* Y2Pt7Al12 (space group P-6): RPBE RPBE E_ad(CH3) 0.21 eV
* skutterudite RhAs3(110) surface, slab: large: RPBE RPBE E_ad(CH3) 0.57 eV